ligand redistribution RuHCl3(g) + SiH4(g) → RuH2Cl2(g) + SiH3Cl(g) / transition-state theory with Eckart tunneling on CCSD(T)//ωB97X-D3(BJ) (remark: not checked against measurements; a ground state's spin is unsure; spin-contaminated; needs a change of spin, so may be far slower; a path in another spin may be far faster; its basis overbinds saddles with such heavy atoms, so the barrier is probably too low) / log10 of the high-pressure rate constant k∞ (cm³ molecule⁻¹ s⁻¹) on the singlet potential energy surface at T = 100 °C: -14.7 / log10 of the high-pressure rate constant k∞ (cm³ molecule⁻¹ s⁻¹) on the singlet potential energy surface at T = 200 °C: -14.4 / log10 of the high-pressure rate constant k∞ (cm³ molecule⁻¹ s⁻¹) on the singlet potential energy surface at T = 300 °C: -14.2 / log10 of the high-pressure rate constant k∞ (cm³ molecule⁻¹ s⁻¹) on the singlet potential energy surface at T = 400 °C: -14.0
ligand redistribution Ti(CH3)Cl3(g) + SiH(CH3)3(g) → TiHCl3(g) + Si(CH3)4(g) / transition-state theory with Eckart tunneling on PBE0-D3(BJ)//ωB97X-D3(BJ) (remark: not checked against measurements) / log10 rate constant (cm3 molecule-1 s-1, 100 °C, high-P limit): -31.0 / log10 rate constant (cm3 molecule-1 s-1, 200 °C, high-P limit): -27.8 / log10 rate constant (cm3 molecule-1 s-1, 300 °C, high-P limit): -25.7 / log10 rate constant (cm3 molecule-1 s-1, 400 °C, high-P limit): -24.2
reaction of Ti(NH2)Cl3 with NH3 to form Ti(NH2)2Cl2 and HCl in the gas phase / transition-state theory with Eckart tunneling on CCSD(T)//ωB97X-D3(BJ) (remark: the same calculation in ωB97M-V missed its lab check on rates; its basis overbinds saddles with such heavy atoms, so the barrier is probably too low) / log10 rate constant (cm3 molecule-1 s-1, 100 °C, high-P limit): -23.3 / log10 rate constant (cm3 molecule-1 s-1, 200 °C, high-P limit): -21.4 / log10 rate constant (cm3 molecule-1 s-1, 300 °C, high-P limit): -20.1 / log10 rate constant (cm3 molecule-1 s-1, 400 °C, high-P limit): -19.1
gas-phase OA reaction Rh(C2H4)2(acac) + CH4 ⟶ RhH(C2H4)2(acac)(CH3), acac: acetylacetonate / transition-state theory with Eckart tunneling on ωB97M-V//ωB97X-D3(BJ) (remark: this method missed its lab check on rates; may be far slower at low pressure) / log10 rate constant (cm3 molecule-1 s-1, 100 °C, high-P limit): -34.9 / log10 rate constant (cm3 molecule-1 s-1, 200 °C, high-P limit): -30.1 / log10 rate constant (cm3 molecule-1 s-1, 300 °C, high-P limit): -27.0 / log10 rate constant (cm3 molecule-1 s-1, 400 °C, high-P limit): -24.8
the gas-phase ligand exchange Sn(CH3)2Cl2 + Al(CH3)3 → Sn(CH3)3Cl + Al(CH3)2Cl / transition-state theory with Eckart tunneling on ωB97M-V//ωB97X-D3(BJ) (remark: not checked against measurements; overstated, as the saddle lies below the reactants) / log10 rate constant (cm3 molecule-1 s-1, 100 °C, high-P limit): -17.0 / log10 rate constant (cm3 molecule-1 s-1, 200 °C, high-P limit): -16.6 / log10 rate constant (cm3 molecule-1 s-1, 300 °C, high-P limit): -16.4 / log10 rate constant (cm3 molecule-1 s-1, 400 °C, high-P limit): -16.1
gas-phase abstraction Rh(MeCp)(chd) + Br → Rh(cyclo[C(CH2)CHCHCHCH])(chd) + HBr, chd: 1,3-cyclohexadiene / transition-state theory with Eckart tunneling on r2SCAN-D4//ωB97X-D3(BJ) (remark: not checked against measurements) / log10 rate constant (cm3 molecule-1 s-1, 100 °C, high-P limit): -9.6 / log10 rate constant (cm3 molecule-1 s-1, 200 °C, high-P limit): -9.6 / log10 rate constant (cm3 molecule-1 s-1, 300 °C, high-P limit): -9.7 / log10 rate constant (cm3 molecule-1 s-1, 400 °C, high-P limit): -10.0
reaction of GeCl4 with CH3C(O)OH to form GeCl3OC(CH3)(O) and HCl in the gas phase / transition-state theory with Eckart tunneling on PBE0-D3(BJ)//ωB97X-D3(BJ) (remark: the same calculation in ωB97M-V missed its lab check on rates) / log10 rate constant (cm3 molecule-1 s-1, 100 °C, high-P limit): -22.5 / log10 rate constant (cm3 molecule-1 s-1, 200 °C, high-P limit): -20.8 / log10 rate constant (cm3 molecule-1 s-1, 300 °C, high-P limit): -19.7 / log10 rate constant (cm3 molecule-1 s-1, 400 °C, high-P limit): -18.9
the gas-phase abstraction Ti(CH3CH(CH3)O)4 + H → Ti(CH3CH(CH3)O)3(CH3C(CH3)O) + H2 / transition-state theory with Eckart tunneling on r2SCAN-D4//ωB97X-D3(BJ) (remark: not checked against measurements) / log10 rate constant (cm3 molecule-1 s-1, 100 °C, high-P limit): -8.8 / log10 rate constant (cm3 molecule-1 s-1, 200 °C, high-P limit): -8.9 / log10 rate constant (cm3 molecule-1 s-1, 300 °C, high-P limit): -9.1 / log10 rate constant (cm3 molecule-1 s-1, 400 °C, high-P limit): -9.2